Calculated properties

rev-vdW-DF2 with spin-orbit coupling run on pair of In2S3 monolayers isostructural with α-In2Se3 and stacked as AbBcA (lower, fourfold side down) and BaCcB (upper, fourfold side up), under -4% biaxial strain, stacking listed bottom to top, anions in uppercase (remark: not checked against measurements; a layer's own planes slip at some shifts, so it may keep its form only by symmetry) finished: valence band maximum relative to the vacuum above (at Γ) = -5.388 eV, share of the valence band maximum on layer 1 from the bottom = 54 %, share of the valence band maximum on layer 2 from the bottom = 46 %, conduction band minimum relative to the vacuum above (at Γ) = -4.454 eV, share of the conduction band minimum on layer 1 from the bottom = 49 %, share of the conduction band minimum on layer 2 from the bottom = 51 %
r2SCAN with HSE06 band edges run on tetragonal HfO2, Sr atom occupying a Hf lattice site (SrHf), growth conditions chosen to minimise the dopant's formation energy, chemical potentials of -5.86 eV (Sr) and -9.07 eV (Hf) referenced to the elements (remark: not checked against measurements) finished: formation energy with Fermi level at valence band top (charge -2) = 6.51 eV, formation energy with Fermi level in mid gap = 0.15 eV